Simulation summary

r2SCAN predicts that a neutral missing Co atom (site 1 of 5) in Ag2 Co5 Ni1 [Cm, No. 8] (supercell size: 24 atoms) has an electronic DOS in a window of about ±0.4 eV centered on the Fermi energy of 0.845 states/eV per atom, a near-E$_{F}$ spin polarization of -68.02 %, a total spin moment per cell of 27.96 Bohr magnetons and a maximum site-projected spin moment of 1.961 Bohr magnetons.
PBEsol gives Sb substituting for Si (4-fold site) in Ca2CuZn4Si3 [C222] (1 in 9) an electronic DOS in a window of about ±0.4 eV centered on the Fermi energy of 0.251 states/eV per atom.
HSE12 predicts that a neutral missing Ge atom (5-fold site) in Ag4 Ba2 Ge3 Sn1 [P-4m2, No. 115] (supercell size: 30 atoms) has an electronic DOS in a window of about ±0.4 eV centered on the Fermi energy of 0.356 states/eV per atom.
r2SCAN gives TaPd2Cu [I4/mmm] an electronic DOS in a window of about ±0.4 eV centered on the Fermi energy of 0.504 states/eV per atom.
vdW-DF-C09 predicts that a neutral Ca interstitial in Sr2Ca2Zn3 [R-3m] (28-atom cell) has an electronic DOS in a window of about ±0.4 eV centered on the Fermi energy of 0.739 states/eV per atom.
r2SCAN predicts that a neutral Co-on-Sb antisite in Co1 Pd1 Sb2 [P-3m1, No. 164] (supercell size: 36 atoms) has an electronic DOS in a window of about ±0.4 eV centered on the Fermi energy of 0.539 states/eV per atom, a near-E$_{F}$ spin polarization of -0.39 %, a total spin moment per cell of 2.539 Bohr magnetons and a maximum site-projected spin moment of 2.184 Bohr magnetons.
PBEsol gives CuZn15 [P-6m2] (remark: doubtful) an electronic DOS in a window of about ±0.4 eV centered on the Fermi energy of 0.180 states/eV per atom.
r2SCAN gives Zr2CoNiGe2 [P-4m2] an electronic DOS in a window of about ±0.4 eV centered on the Fermi energy of 0.444 states/eV per atom, a near-E$_{F}$ spin polarization of -15.35 % and a maximum site-projected spin moment of 1.230 Bohr magnetons.
HSE06 gives W substituting for Ta (6-fold site) in ZrTa2 [P63/mmc] (1 in 24) an electronic DOS in a window of about ±0.4 eV centered on the Fermi energy of 1.246 states/eV per atom.
BEEF-vdW gives Al1 Ta1 W6 [P4/mmm, No. 123] an electronic DOS in a window of about ±0.4 eV centered on the Fermi energy of 0.702 states/eV per atom.
r2SCAN gives a neutral missing N atom (site 2 of 4) in ordered Hf$_{0.375}$Zr$_{0.625}$N [P-1, No. 2] (supercell size: 32 atoms) an electronic DOS in a window of about ±0.4 eV centered on the Fermi energy of 0.314 states/eV per atom.
PBEsol predicts that hexagonal Cu$_{3}$P has an electronic DOS in a window of about ±0.4 eV centered on the Fermi energy of 0.163 states/eV per atom.
PBEsol predicts that Hf replacing vanadium in Al1 Nb2 V3 [R-3m, No. 166] (1 in every 12 substituted) has an electronic DOS in a window of about ±0.4 eV centered on the Fermi energy of 1.023 states/eV per atom.
r2SCAN predicts that Ag4 Sc7 Ta1 Zn4 [I4/mmm, No. 139] (dopants on nearby sites) has an electronic DOS in a window of about ±0.4 eV centered on the Fermi energy of 0.790 states/eV per atom and a binding energy E$_{b}$ of the defect pair (negative for attraction) of -0.416 eV.
HSE06 predicts that Rb2KPdF6 [I4/m] has an electronic DOS in a window of about ±0.4 eV centered on the Fermi energy of 0.279 states/eV per atom.
HSE06 gives Mn2 O8 V3 [C2/m, No. 12] an electronic DOS in a window of about ±0.4 eV centered on the Fermi energy of 0.001 states/eV per atom and a maximum site-projected spin moment of 4.347 Bohr magnetons.
r²SCAN-L predicts that Pb replacing Al (next to 6 Al and 6 Nb) in Al5 Nb3 [P4/mmm, No. 123] (1 in every 20 substituted) has an electronic DOS in a window of about ±0.4 eV centered on the Fermi energy of 0.466 states/eV per atom.
r²SCAN+SOC predicts that Rh substituting for Nb in Nb [Im-3m] (1 in 32) has an electronic DOS in a window of about ±0.4 eV centered on the Fermi energy of 1.266 states/eV per atom.
HSE12s predicts that Al3 Hf2 Ti2 [Cmmm, No. 65] has an electronic DOS in a window of about ±0.4 eV centered on the Fermi energy of 0.436 states/eV per atom.
HSE06 predicts that Mg1 O4 Ti2 [R3m, No. 160] (remark: doubtful: the cell's symmetry or starting geometry may have kept it from a lower structure) has an electronic DOS in a window of about ±0.4 eV centered on the Fermi energy of 0.279 states/eV per atom.
PBEsol predicts that a neutral O interstitial in Fr2KAgF6 [Fm-3m] (30-atom cell) (remark: doubtful: the cell isn't fully relaxed) has an electronic DOS in a window of about ±0.4 eV centered on the Fermi energy of 0.460 states/eV per atom.
vdW-DF-cx gives ordered Sn$_{0.4}$Ge$_{0.2}$Si$_{0.4}$ [C2/m, No. 12] (remark: doubtful) an electronic DOS in a window of about ±0.4 eV centered on the Fermi energy of 0.162 states/eV per atom.
optB88-vdW predicts that C2 Hf3 N2 Zr1 [P4mm, No. 99] (remark: doubtful: the k-mesh, or the interpolation on it, may be too coarse) has an electronic DOS in a window of about ±0.4 eV centered on the Fermi energy of 0.190 states/eV per atom.
r2SCAN gives a neutral missing Pt atom (site 1 of 3) in Al1 Ge3 Pt4 Sr2 [P-4m2, No. 115] (supercell size: 30 atoms) an electronic DOS in a window of about ±0.4 eV centered on the Fermi energy of 0.470 states/eV per atom.
WC predicts that Sn replacing Al in Al1 B2 [P6/mmm, No. 191] (1 in every 8 substituted) has an electronic DOS in a window of about ±0.4 eV centered on the Fermi energy of 0.147 states/eV per atom.
r2SCAN predicts that Fe replacing Co in Co1 Mn1 Sn4 [C2/m, No. 12] (1 in every 4 substituted) (remark: doubtful) has an electronic DOS in a window of about ±0.4 eV centered on the Fermi energy of 0.408 states/eV per atom, a near-E$_{F}$ spin polarization of -2.73 %, a total spin moment per cell of 0.303 Bohr magnetons and a maximum site-projected spin moment of 3.936 Bohr magnetons.
PBEsol predicts that Au replacing Ag in Ag1 Co4 Ta1 [F-43m, No. 216] (1 in every 4 substituted) has an electronic DOS in a window of about ±0.4 eV centered on the Fermi energy of 1.303 states/eV per atom, a near-E$_{F}$ spin polarization of -47.63 %, a total spin moment per cell of 11.71 Bohr magnetons and a maximum site-projected spin moment of 0.874 Bohr magnetons.
vdW-DF-C09 gives a neutral Ga interstitial in Zr4AuGa [P4/mcc] (24-atom cell) an electronic DOS in a window of about ±0.4 eV centered on the Fermi energy of 1.030 states/eV per atom.
HSE06 predicts that La8As5P [I-4] has an electronic DOS in a window of about ±0.4 eV centered on the Fermi energy of 0.747 states/eV per atom.
LDA predicts that a neutral missing Al atom in Al1 Ba2 Mg3 [R-3m, No. 166] (supercell size: 24 atoms) has an electronic DOS in a window of about ±0.4 eV centered on the Fermi energy of 0.835 states/eV per atom.
HSEsol predicts that Cu1 Ga1 Ni1 Pd1 [I-4m2, No. 119] has an electronic DOS in a window of about ±0.4 eV centered on the Fermi energy of 0.216 states/eV per atom.
r2SCAN gives Zn replacing Fe (site 2 of 3) in Fe5 Hf6 Ni1 [C2/m, No. 12] (1 in every 10 substituted) (remark: doubtful: the cells may be in different spin or electronic states, so their differences needn't come from the stated change) an electronic DOS in a window of about ±0.4 eV centered on the Fermi energy of 0.617 states/eV per atom and a total spin moment per cell of 4.958 Bohr magnetons.